GGA-PBE run on rhombohedral LAO finished: enthalpy of formation = -3.24 eV per atom; vs experimental value: formation enthalpy = -3588 kJ/mol for La2Al2O6 (298 K)
r²SCAN run on Si2Ge3C7 (Cm) finished: enthalpy of formation = 0.66 eV per atom
PET-MAD-S 1.6+D3(BJ) (machine-learned potential) run on ordered MoS0.5Se1.5 (Pmn21), atomically thin sheet, 1 layer finished: enthalpy of formation = -0.75 eV per atom
DFT-LDA run on tungsten telluride (Pmn21) (remark: doubtful: it includes the strain energy of another functional's geometry) finished: enthalpy of formation = -0.05 eV per atom; vs experimental value: formation enthalpy = -38 kJ/mol (single crystal, 298.15 K, fluorine combustion calorimetry)
DFT-LDA run on In2AlPAs2 (Cm) finished: enthalpy of formation = -0.30 eV per atom
GGA-PBE run on Pb3Cd2SeTe4 (R-3m) (remark: doubtful: it includes the strain energy of another functional's geometry) finished: enthalpy of formation = -0.39 eV per atom
MACE-MPA-0 (machine-learned potential) run on ordered Sn0.75Si0.25O2 (R-3) finished: enthalpy of formation = -1.88 eV per atom
rev-vdW-DF2 run on In9AlGa2Se12 (P31m) (remark: doubtful: it includes the strain energy of another functional's geometry) finished: enthalpy of formation = -0.50 eV per atom